Calculated properties

We ran r²SCAN+rVV10 on an F atom (bonded to As of the surface) of reacted SF6 (split into F3S (with no bond to the surface), F (on In), F (on As) and F (on Ga)) on clean (110)-oriented In0.5Ga0.5As surface (coverage 0.69 per nm²) (remark: the alloy is an ordered stand-in; other products may be lower) and found that its bond length F-As (to the surface) is 1.79 Å and its height above the adsorbate-free surface's top heavy atom is 0.8 Å.